Calculated properties

[r2SCAN] amorphous In-Ga-Zn-O (In:Ga:Zn = 1:3:6), O atom (bonded to 3 Zn; 3.37 Å from the defect) at an O vacancy (charge +2; the missing O was bonded to 2 Ga and 2 Zn; nearest metals Zn at 2.4 Å, Ga at 2.4 Å, Zn at 2.5 Å, Ga at 3.0 Å and Zn at 3.1 Å) (remark: such values missed their lab check; a learned potential made the glass): ¹⁷O quadrupolar coupling constant C_Q = 5.02 MHz, EFG asymmetry parameter η = 0.56
[HSE06 on r2SCAN geometries] amorphous In-Ga-Zn-O (In:Ga:Zn = 5:1:6), O atom (bonded to 3 In and 1 Zn at 2.14 to 2.25 Å), pristine, quenched model 2 (remark: such values missed their lab check; a learned potential made the glass; the sign means little, as η is near 1): ¹⁷O quadrupolar coupling constant C_Q = -1.86 MHz
[r2SCAN] amorphous Ga-Zn-O with Ga:Zn = 2:1, O atom (bonded to 3 Ga; 2.57 Å from the defect) at an O vacancy holding two H (charge +2; as one H on metal and a hydroxyl; the missing O was bonded to 3 Ga; nearest metals Ga at 1.6 Å, Ga at 2.0 Å, Ga at 2.7 Å, Ga at 3.4 Å and Ga at 3.4 Å) (remark: such values missed their lab check; a learned potential made the glass; includes a lasting rearrangement of the glass): ¹⁷O quadrupolar coupling constant C_Q = 5.80 MHz, EFG asymmetry parameter η = 0.41
[HSE06 on r2SCAN geometries] amorphous In-Ga-Zn-O (In:Ga:Zn = 1:3:2), O atom (bonded to 1 In, 2 Ga and 1 Zn; 2.80 Å from the defect) at interstitial H (charge +1; as a hydroxyl; nearest metals Zn at 2.4 Å, Zn at 2.5 Å, Ga at 2.6 Å, Zn at 2.7 Å and In at 2.7 Å) (remark: such values missed their lab check; a learned potential made the glass): ¹⁷O quadrupolar coupling constant C_Q = 2.68 MHz
[LAK on r2SCAN geometries] amorphous In-Ga oxide (In:Ga = 1:1), O atom (bonded to 2 In and 2 Ga at 1.90 to 2.15 Å), defect-free, quenched sample 2 (remark: such values missed their lab check; a learned potential made the glass): ¹⁷O quadrupolar coupling constant C_Q = 1.66 MHz
[LAK on r2SCAN geometries] amorphous In-Ga-Zn oxide (In:Ga:Zn = 2:1:3), O atom (bonded to 2 Ga and 1 Zn; to 1 In, 2 Ga and 1 Zn without the defect; 2.54 Å from the defect) at interstitial H (charge -1; as a hydroxyl; nearest metals Zn at 2.5 Å, Zn at 2.5 Å, Zn at 2.6 Å, In at 2.7 Å and In at 2.7 Å) (remark: such values missed their lab check; a learned potential made the glass; metals trap two of the electrons, and in HSE06 such forms are almost never as stable as charge +1; includes a lasting rearrangement of the glass): ¹⁷O quadrupolar coupling constant C_Q = 4.04 MHz
[LAK on r2SCAN geometries] low-density amorphous structure of InGaZnO4 at 4.75 grams per cubic centimetre, O atom (bonded to 2 Ga and 1 Zn; 3.45 Å from the defect) at interstitial H (charge +1; as a hydroxyl; nearest metals Ga at 2.5 Å, Ga at 2.5 Å, Zn at 2.6 Å, In at 2.9 Å and In at 3.2 Å) (remark: such values missed their lab check; a learned potential made the glass; the structure isn't a minimum in HSE06): ¹⁷O quadrupolar coupling constant C_Q = 4.54 MHz
[r2SCAN with semicore states] amorphous In-Ga-Zn-O (In:Ga:Zn = 2:2:1), O atom (bonded to 1 In and 2 Ga at 1.85 to 2.11 Å), pristine, quenched model 7 (remark: such values missed their lab check; a learned potential made the glass): ¹⁷O quadrupolar coupling constant C_Q = 4.59 MHz
[r2SCAN] amorphous In-Ga-Zn oxide (In:Ga:Zn = 2:1:1), O atom (bonded to 1 In and 2 Ga; 3.49 Å from the defect) at an O vacancy (charge +2; the missing O was bonded to 1 In and 2 Ga; nearest metals In at 2.1 Å, Ga at 2.6 Å, Ga at 2.7 Å, Zn at 3.2 Å and In at 3.3 Å) (remark: such values missed their lab check; a learned potential made the glass): ¹⁷O quadrupolar coupling constant C_Q = 4.37 MHz, EFG asymmetry parameter η = 0.20
[LAK on r2SCAN geometries] amorphous In-Ga-Zn-O (In:Ga:Zn = 1:2:1), O atom (bonded to 2 In, 1 Ga and 1 Zn; 2.95 Å from the defect) at interstitial H (charge -1; as H on metal; nearest metals Zn at 1.7 Å, Ga at 1.9 Å, Zn at 2.6 Å, Ga at 2.9 Å and In at 3.0 Å) (remark: such values missed their lab check; a learned potential made the glass; usually not the lowest form at this charge; includes a lasting rearrangement of the glass): ¹⁷O quadrupolar coupling constant C_Q = 2.84 MHz
[r2SCAN] amorphous In2O3, O atom (bonded to 4 In; 3.48 Å from the defect) at interstitial H (charge +1; as a hydroxyl; nearest metals In at 2.5 Å, In at 2.6 Å, In at 2.7 Å, In at 2.7 Å and In at 2.7 Å) (remark: such values missed their lab check; a learned potential made the glass): ¹⁷O quadrupolar coupling constant C_Q = -2.38 MHz, EFG asymmetry parameter η = 0.86
[LAK on r2SCAN geometries] amorphous In-Ga oxide (In:Ga = 3:1), O atom (bonded to 3 In and 1 Ga; 2.80 Å from the defect) at an O vacancy holding one H (charge -1; as H on metal; the missing O was bonded to 1 In and 2 Ga; nearest metals Ga at 1.7 Å, Ga at 1.9 Å, In at 2.0 Å, In at 3.2 Å and Ga at 3.2 Å) (remark: such values missed their lab check; a learned potential made the glass; it may ionize in a larger cell; metals trap two of the electrons, and in HSE06 such forms are almost never as stable as charge +1): ¹⁷O quadrupolar coupling constant C_Q = -1.36 MHz
[r2SCAN] amorphous In-Ga-Zn-O (In:Ga:Zn = 1:1:4), O atom (bonded to 1 In and 3 Zn; 4.00 Å from the defect) at interstitial H (charge +1; as a hydroxyl; nearest metals Zn at 2.5 Å, Zn at 2.5 Å, Zn at 2.6 Å, Zn at 2.7 Å and Ga at 3.2 Å) (remark: such values missed their lab check; a learned potential made the glass): ¹⁷O quadrupolar coupling constant C_Q = -2.71 MHz, EFG asymmetry parameter η = 0.14
[r2SCAN with semicore states] amorphous In-Ga-Zn-O (In:Ga:Zn = 3:1:2), O atom (bonded to 2 In and 2 Zn at 1.96 to 2.26 Å), pristine, quenched model 4 (remark: such values missed their lab check; a learned potential made the glass): ¹⁷O quadrupolar coupling constant C_Q = -2.69 MHz
[r2SCAN] amorphous In-Ga-Zn oxide (In:Ga:Zn = 4:2:3), O atom (bonded to 3 In and 1 Zn; 3.01 Å from the defect) at an O vacancy holding one H (charge -1; as H on metal; the missing O was bonded to 1 In, 1 Ga and 2 Zn; nearest metals In at 1.4 Å, In at 2.1 Å, In at 2.1 Å, Zn at 3.0 Å and Ga at 3.4 Å) (remark: such values missed their lab check; a learned potential made the glass; metals trap two of the electrons, and in HSE06 such forms are almost never as stable as charge +1): ¹⁷O quadrupolar coupling constant C_Q = 1.97 MHz, EFG asymmetry parameter η = 0.62
[LAK on r2SCAN geometries] amorphous Ga-Zn oxide (Ga:Zn = 1:5), O atom (bonded to 4 Zn; 2.91 Å from the defect) at an O vacancy holding two H (charge +2; as one H on metal and a hydroxyl; the missing O was bonded to 4 Zn; nearest metals Zn at 2.1 Å, Zn at 2.2 Å, Zn at 2.3 Å, Zn at 2.8 Å and Zn at 3.7 Å) (remark: such values missed their lab check; a learned potential made the glass): ¹⁷O quadrupolar coupling constant C_Q = 3.06 MHz
[HSE06 on r2SCAN geometries] Ga2O3 (amorphous), O atom (bonded to 3 Ga; 3.45 Å from the defect) at interstitial H (charge +1; as a hydroxyl; nearest metals Ga at 2.4 Å, Ga at 2.5 Å, Ga at 2.6 Å, Ga at 2.6 Å and Ga at 2.7 Å) (remark: such values missed their lab check; a learned potential made the glass): ¹⁷O quadrupolar coupling constant C_Q = 6.74 MHz
[LAK on r2SCAN geometries] amorphous In-Ga-Zn-O (In:Ga:Zn = 1:4:1), O atom (bonded to 1 In and 2 Ga; 3.08 Å from the defect) at interstitial H (charge +1; as a hydroxyl; nearest metals Ga at 2.3 Å, Zn at 2.5 Å, Ga at 2.5 Å, Ga at 2.5 Å and Zn at 2.8 Å) (remark: such values missed their lab check; a learned potential made the glass): ¹⁷O quadrupolar coupling constant C_Q = 4.82 MHz
[r2SCAN] amorphous In-Zn-O with In:Zn = 2:1, O atom (bonded to 1 In and 3 Zn; 3.23 Å from the defect) at an O vacancy (charge 0; the missing O was bonded to 2 In and 2 Zn; nearest metals In at 1.7 Å, Zn at 2.2 Å, In at 2.4 Å, Zn at 2.6 Å and Zn at 3.3 Å) (remark: such values missed their lab check; a learned potential made the glass): ¹⁷O quadrupolar coupling constant C_Q = -1.62 MHz, EFG asymmetry parameter η = 0.40
[LAK on r2SCAN geometries] amorphous In-Ga-Zn-O (In:Ga:Zn = 2:1:2), O atom (bonded to 2 In and 2 Zn; 3.01 Å from the defect) at interstitial H (charge -1; as H on metal; nearest metals Zn at 1.6 Å, In at 2.0 Å, Zn at 2.8 Å, Zn at 3.5 Å and Zn at 3.6 Å) (remark: such values missed their lab check; a learned potential made the glass; usually not the lowest form at this charge): ¹⁷O quadrupolar coupling constant C_Q = 2.85 MHz
[r2SCAN with semicore states] amorphous In-Ga-O with In:Ga = 2:1, O atom (bonded to 3 In and 1 Ga at 1.93 to 2.45 Å), pristine, quenched model 2 (remark: such values missed their lab check; a learned potential made the glass): ¹⁷O quadrupolar coupling constant C_Q = 3.49 MHz
[HSE06 on r2SCAN geometries] amorphous Ga-Zn-O with Ga:Zn = 1:1, O atom (bonded to 1 Ga and 3 Zn; 3.18 Å from the defect) at interstitial H (charge -1; as H on metal; nearest metals Zn at 1.6 Å, Ga at 2.2 Å, Ga at 2.4 Å, Ga at 2.9 Å and Ga at 3.0 Å) (remark: such values missed their lab check; a learned potential made the glass; usually not the lowest form at this charge): ¹⁷O quadrupolar coupling constant C_Q = 2.27 MHz
[HSE06 on r2SCAN geometries] amorphous In-Ga-Zn-O (In:Ga:Zn = 10:1:1), O atom (bonded to 3 In and 1 Ga; to 2 In and 1 Ga without the defect; 2.49 Å from the defect) at interstitial H (charge -1; as H on metal; nearest metals Zn at 1.8 Å, In at 2.0 Å, In at 2.1 Å, Zn at 3.2 Å and In at 3.3 Å) (remark: such values missed their lab check; a learned potential made the glass; usually not the lowest form at this charge): ¹⁷O quadrupolar coupling constant C_Q = 2.20 MHz
[r2SCAN] amorphous Ga-Zn oxide (Ga:Zn = 5:1), O atom (bonded to 3 Ga and 1 Zn; 3.79 Å from the defect) at interstitial H (charge +1; as a hydroxyl; nearest metals Ga at 2.4 Å, Ga at 2.6 Å, Ga at 2.6 Å, Ga at 2.8 Å and Ga at 3.4 Å) (remark: such values missed their lab check; a learned potential made the glass; includes a lasting rearrangement of the glass): ¹⁷O quadrupolar coupling constant C_Q = -3.98 MHz, EFG asymmetry parameter η = 0.89
[LAK on r2SCAN geometries] amorphous In-Zn-O with In:Zn = 1:3, O atom (bonded to 3 In and 2 Zn; to 2 In and 2 Zn without the defect; 3.31 Å from the defect) at interstitial H (charge -1; as H on metal; nearest metals Zn at 1.6 Å, Zn at 1.9 Å, In at 2.9 Å, Zn at 3.0 Å and Zn at 3.0 Å) (remark: such values missed their lab check; a learned potential made the glass; usually not the lowest form at this charge): ¹⁷O quadrupolar coupling constant C_Q = -2.14 MHz
[r2SCAN with semicore states] amorphous In-Ga-Zn-O (In:Ga:Zn = 4:1:1), O atom (bonded to 3 In and 1 Zn at 1.99 to 2.28 Å), pristine, quenched model 3 (remark: such values missed their lab check; a learned potential made the glass): ¹⁷O quadrupolar coupling constant C_Q = -1.09 MHz
[r2SCAN] amorphous In-Ga-Zn oxide (In:Ga:Zn = 1:1:2), O atom (bonded to 2 Ga and 2 Zn; to 2 Ga and 1 Zn without the defect; 3.24 Å from the defect) at an O vacancy (charge 0; the missing O was bonded to 1 In and 2 Ga; nearest metals Ga at 1.5 Å, Ga at 1.6 Å, In at 2.3 Å, Zn at 3.1 Å and Ga at 3.4 Å) (remark: such values missed their lab check; a learned potential made the glass): ¹⁷O quadrupolar coupling constant C_Q = 3.16 MHz, EFG asymmetry parameter η = 0.66
[r2SCAN] amorphous In-Zn-O with In:Zn = 1:2, O atom (bonded to 1 In and 3 Zn; 2.75 Å from the defect) at an O vacancy holding one H (charge +1; as H on metal; the missing O was bonded to 2 In and 2 Zn; nearest metals Zn at 1.9 Å, In at 2.1 Å, In at 2.3 Å, Zn at 2.9 Å and Zn at 3.5 Å) (remark: such values missed their lab check; a learned potential made the glass; the sign means little, as η is near 1): ¹⁷O quadrupolar coupling constant C_Q = -2.39 MHz, EFG asymmetry parameter η = 0.95
[r2SCAN] amorphous In-Ga-Zn-O (In:Ga:Zn = 5:1:3), O atom (bonded to 3 In and 1 Zn; 3.13 Å from the defect) at an O vacancy holding two H (charge 0; as two H on metals; the missing O was bonded to 3 In and 1 Zn; nearest metals In at 1.9 Å, In at 2.5 Å, In at 2.5 Å, Zn at 2.6 Å and In at 3.6 Å) (remark: such values missed their lab check; a learned potential made the glass): ¹⁷O quadrupolar coupling constant C_Q = -1.94 MHz, EFG asymmetry parameter η = 0.79
[LAK on r2SCAN geometries] amorphous Ga-Zn-O with Ga:Zn = 1:2, O atom (bonded to 1 Ga and 2 Zn at 1.82 to 1.90 Å), pristine, quenched model 2 (remark: such values missed their lab check; a learned potential made the glass): ¹⁷O quadrupolar coupling constant C_Q = 4.67 MHz
[HSE06 on r2SCAN geometries] amorphous In-Zn oxide (In:Zn = 1:1), O atom (bonded to 1 In and 3 Zn; 2.49 Å from the defect) at interstitial H (charge +1; as a hydroxyl; nearest metals Zn at 2.5 Å, In at 2.6 Å, In at 2.6 Å, Zn at 2.6 Å and Zn at 2.9 Å) (remark: such values missed their lab check; a learned potential made the glass; includes a lasting rearrangement of the glass): ¹⁷O quadrupolar coupling constant C_Q = -2.58 MHz